DFT results

Q: What does r2SCAN, of the electrons alone, at long wavelengths give for NNaSn in P63mc?
A: The refractive index is 2.727 and the birefringence is 0.622.